DFT results

SG4 gives BaSr5O6 (C2/m, No. 12) (remark: doubtful) a mean electron mass of 0.51 m_e.
HSE06+D3 predicts that a sheet of HfS2Cl2 (C2/m) (2 layers) has an electron affinity of 4.0 eV.
BEEF-vdW gives a 2D form of Sr2FeO3Br (P4/nmm, No. 129) (1 monolayer) a density of states within about 0.2 eV of the Fermi level of 0.290 states/eV per atom, a spin polarisation near the Fermi level of -71.28 % and a largest spin moment on one atom of 3.656 μB.
BEEF-vdW predicts that CdHg3Se2Te2 (R3m, No. 160) (remark: doubtful: it includes the strain energy of another functional's geometry) has an energy of formation of -0.1 eV/atom.
GAM gives the (11-20) surface of ZnMoF6 (R-3) (13.0 Å film) an ionization energy of 6.0 eV.
r2SCAN gives MnRhNiGa (F-43m, No. 216) a density of states within about 0.4 eV of the Fermi level of 0.329 states/eV per atom, a spin polarisation near the Fermi level of 10.61 % and a largest spin moment on one atom of 3.858 μB.
PBEsol gives Ti(Cu)⁰ (12-fold site) in Ti3Cu4Si2 (P-62m, No. 189) (periodic cell with 27 atoms) a density of states within about 0.4 eV of the Fermi level of 0.619 states/eV per atom.
vdW-DF-cx predicts that a neutral Mg vacancy (next to 6 Ag and 8 Mg) in Mg4Ag3 (R-3) (28-atom cell) has a density of states within about 0.4 eV of the Fermi level of 0.317 states/eV per atom.
PET-OMat-S (machine-learned potential) gives InGaAlSb3 (P3m1, No. 156) a bulk modulus of 42 GPa.
PBEsol gives the (010) face of SrCuZn2Ga (Imm2, No. 44) (8.5 Å thick film) a density of states within about 0.2 eV of the Fermi level of 0.669 states/eV per atom.
r2SCAN gives Sc8Ag3AuHg2Al2 (Cm) a calculated band gap of 0.0 eV.
PET-OMat-S (machine-learned potential) predicts that Cu(Fe) in V2MoFe (P4/mmm, No. 123) (on 1 of 8 sublattice sites) has a substitution energy of 0.8 eV.
r2SCAN predicts that the (100) surface of YPd3Au4 (I4/mmm) (6.1 Å film) has a calculated band gap of 0.0 eV.
r2SCAN+SOC gives Ti(Mo)⁰ in Ti3MoC4 (R-3m, No. 166) (vs. pure elements, 32 atoms/cell) a defect formation energy of -2.1 eV.
In the lab, PdS (P42/m) shows a formation enthalpy of -75 kJ/mol. r2SCAN predicts that tetragonal palladium monosulfide has an energy of formation of -0.5 eV/atom.
r2SCAN predicts that a 2D form of HfPt4S2Se8 (Cm, No. 8) (2 layers thick) (remark: doubtful) has an electron affinity of 4.8 eV.